DFT results

Compound & Case & Functional & Remark & Result \\
\hline
pristine m-HfO$_{2}$(001) & ordered monolayer of the phosphonic acid C2H7O3P (R-PO(OH)2 → RPO3H* + H*, R = ethyl, H* on a surface anion), grafting density 2.53 molecules/nm², 2 per simulation cell & optB88-vdW on rev-vdW-DF2 geometries & not checked against measurements; protons moved, so the layer isn't quite the equation's product; includes a rearrangement of the surface & grafting energy per molecule from the vapour onto the ungrafted surface (favourable when negative) -4.06 eV \\
bare α-Al2O3(0001) & ordered monolayer of the carboxylic acid C3H6O2 (R-COOH → RCOO* + H*, R = ethyl, H* on a surface anion), 5.11 molecules per nm², 1 per cell & optB88-vdW on rev-vdW-DF2 geometries & not checked against measurements & grafting energy per molecule from the vapour onto the ungrafted surface (favourable when negative) -2.50 eV \\
bare W(110) & ordered monolayer of the phosphonic acid C18H39O3P (R-PO(OH)2 → RPO3* + H2, R = octadecyl), 3.54 molecules per nm², 1 per cell & r2SCAN+rVV10 on rev-vdW-DF2 geometries & not checked against measurements & grafting energy per molecule from the vapour onto the ungrafted surface (favourable when negative) -4.99 eV; WF of the uncoated surface 5.02 eV \\
bare Cu(111) substrate & ordered monolayer of the phosphonic acid C12H11O3P (R-PO(OH)2 → RPO3H* + ½ H2, R = biphenyl-4-yl), grafting density 5.21 molecules/nm², 2 per simulation cell & optB88-vdW on rev-vdW-DF2 geometries & not checked against measurements & grafting energy per molecule from the vapour onto the ungrafted surface (favourable when negative) -1.64 eV \\
bare rutile TiO2(110) & ordered monolayer of the thiol C18H38S (R-SH → RS* + H*, R = octadecyl, H* on a surface anion), grafting density 5.23 molecules/nm², 2 per simulation cell & optB88-vdW on rev-vdW-DF2 geometries & not checked against measurements; sensitive to the slab's thickness; not every molecule is bonded to the surface; protons moved, so the layer isn't quite the equation's product & grafting energy per molecule from the vapour onto the ungrafted surface (favourable when negative) -2.78 eV \\
bare Ag(111) substrate & ordered monolayer of the phosphonic acid C8H19O3P (R-PO(OH)2 → RPO3H* + ½ H2, R = octyl), grafting density 3.47 molecules/nm², 1 per simulation cell & r2SCAN+rVV10 on rev-vdW-DF2 geometries & not checked against measurements & grafting energy per molecule from the vapour onto the ungrafted surface (favourable when negative) -1.93 eV; WF of the uncoated surface 4.56 eV \\
bare Ru(0001) substrate & ordered monolayer of the alcohol C12H26O (R-OH → RO* + ½ H2, R = dodecyl), grafting density 4.54 molecules/nm², 2 per simulation cell & r2SCAN+rVV10 on rev-vdW-DF2 geometries & not checked against measurements & grafting energy per molecule from the vapour onto the ungrafted surface (favourable when negative) -1.84 eV; WF of the uncoated surface 5.16 eV \\
bare Mo(110) & ordered monolayer of the amine C10H6F17N (R-NH2 → RNH2*, R = 1H,1H,2H,2H-perfluorodecyl), 2.38 molecules per nm², 1 per cell & optB88-vdW on rev-vdW-DF2 geometries & not checked against measurements & grafting energy per molecule from the vapour onto the ungrafted surface (favourable when negative) -2.34 eV \\